At the r2SCAN+rVV10 level, Ta(NtBu)(NEt2)3 adsorbed on Ge(100)-(2×1), with one OH and one H on each dimer, and every OH on the same side of the row (coverage 0.39 per nm², reacted: TaC16H40N4 (with H from the surface, on O)) (remark: not checked against measurements; other products may be lower) shows a reactive adsorption energy from the gas (negative if exothermic) of -1.88 eV.
At the ωB97M-V//r2SCAN+rVV10 level, TaF5/Si(100)-(2×1)-Cl (one Cl bonded to each dimer atom) (coverage 0.85 per nm², reacted: TaF5Cl (with Cl from the surface, on Si)) (remark: not checked against measurements; counts from the monomer, though the vapour can be largely dimers; other products may be lower) shows a reactive adsorption energy from the gas (negative if exothermic) of -0.46 eV.
According to HSE06-D3//r2SCAN+rVV10, Si(OEt)4 adsorbed on bare monoclinic HfO2(001) (coverage 0.95 per nm², reacted: split into SiC6H15O3 (on Hf and O) and C2H5O (on Hf), 1 Si-O bond opened) (remark: not checked against measurements; the surface is metastable, as it has a lower form; other products may be lower) has a reactive adsorption energy from the gas (negative if exothermic) of -4.54 eV.
At the r2SCAN+rVV10 level, aniline adsorbed on bare β-Si3N4(10-10) (coverage 0.76 per nm², reacted: split into C6H6N (on Si) and H (on N), 1 N-H bond opened) (remark: not checked against measurements; other products may be lower) shows a reactive adsorption energy from the gas (negative if exothermic) of -4.61 eV.
At the HSE06-D3//r2SCAN+rVV10 level, ZnEt2 adsorbed on fluorinated α-Al2O3(0001), with 5.1 terminal F and 5.1 bridging F per nm² (coverage 0.73 per nm², reacted: split into ZnC2H5 (on F) and C2H5 (on Al), 1 Zn-C bond opened) (remark: not checked against measurements; other products may be lower) shows a reactive adsorption energy from the gas (negative if exothermic) of -1.46 eV.
According to r2SCAN+rVV10, F2 on an isolated monolayer of WS2 (coverage 0.72 per nm², reacted: split into 2 × F (on S), 1 F-F bond opened) (remark: not checked against measurements; other products may be lower) has a reactive adsorption energy from the gas (negative if exothermic) of -1.78 eV.
At the HSE06-D3//r2SCAN+rVV10 level, B2H6 on bare h-La2O3(0001) (coverage 0.83 per nm², reacted: 1 of its B on 1 O, 3 of its H on 1 La, 1 of its B on 1 La, rearranged, and in the adsorbate 1 B-H bond opened) (remark: not checked against measurements; other products may be lower) shows a reactive adsorption energy from the gas (negative if exothermic) of -1.99 eV.
At the vdW-DF2 level, SF6/Ni(111), clean surface (coverage 1.20 per nm², reacted: split into SF3 (on Ni) and 3 × F (on Ni), 3 S-F bonds opened) (remark: the same calculation in r2SCAN+rVV10 missed its lab check; other products may be lower) shows a reactive adsorption energy from the gas (negative if exothermic) of -3.47 eV.
According to ωB97M-V//r2SCAN+rVV10, XeF2 adsorbed on hydroxylated β-Ga2O3(010), with 5.8 terminal OH and 5.8 bridging OH per nm² (coverage 0.73 per nm², reacted: split into Xe (unbound) and 2 × F (on Ga), 2 Xe-F bonds opened) (remark: not checked against measurements; other products may be lower) has a reactive adsorption energy from the gas (negative if exothermic) of -1.70 eV.
At the r2SCAN+rVV10 level, SiH2Cl2 on clean InAs(110) (coverage 0.64 per nm², reacted: split into SiH2Cl (on As) and Cl (on In), 1 Si-Cl bond opened) (remark: this method missed its lab check; other products may be lower) shows a reactive adsorption energy from the gas (negative if exothermic) of -0.74 eV.
According to RPBE-D3//r2SCAN+rVV10, CF2 on (2×2)-reconstructed GaAs(100) terminated in As–S bonded pairs (coverage 0.78 per nm², reacted: its C on 1 As and 1 S, inserted into a surface bond, and in the surface 1 As-S bond opened) (remark: not checked against measurements; other products may be lower) has a reactive adsorption energy from the gas (negative if exothermic) of -1.67 eV.
At the RPBE-D3//r2SCAN+rVV10 level, EtSH adsorbed on bare monoclinic ZrO2(001) (coverage 0.93 per nm², reacted: split into C2H5S (on Zr) and H (on O), 1 S-H bond opened) (remark: not checked against measurements; the surface is metastable, as it has a lower form; other products may be lower) shows a reactive adsorption energy from the gas (negative if exothermic) of -1.53 eV.
According to vdW-DF2, OH/F-terminated TiN(111), the F filling every site of the would-be next N layer (coverage 1.08 per nm², reacted: split into O (on Ti) and HF (with F from the surface, unbound), 1 O-H bond opened) (remark: not checked against measurements; an idealized termination; other products may be lower) has a reactive adsorption energy from the gas (negative if exothermic) of -3.52 eV.
At the rev-vdW-DF2//r2SCAN+rVV10 level, ClF3 on clean GaN(10-10) (coverage 1.01 per nm², reacted: split into Cl (on N) and 3 × F (on Ga), 3 Cl-F bonds opened) (remark: not checked against measurements) shows a reactive adsorption energy from the gas (negative if exothermic) of -7.35 eV.
At the RPBE-D3//r2SCAN+rVV10 level, InMe3 adsorbed on InP(100)-(2×2), ending in P dimers with one H each (coverage 0.72 per nm², reacted: split into InC2H6 (on P) and CH3 (on P), 1 In-C bond opened) (remark: not checked against measurements; other products may be lower) shows a reactive adsorption energy from the gas (negative if exothermic) of -1.95 eV.
At the rev-vdW-DF2 level, W(NtBu)2(NMe2)2 adsorbed on bare Ta(110) (coverage 0.81 per nm², reacted: split into WC10H24N3 (on Ta), C2H4N (on Ta) and 2 × H (on Ta), 1 W-N and 2 C-H bonds opened) (remark: the same calculation in r2SCAN+rVV10 missed its lab check; other products may be lower) shows a reactive adsorption energy from the gas (negative if exothermic) of -6.46 eV.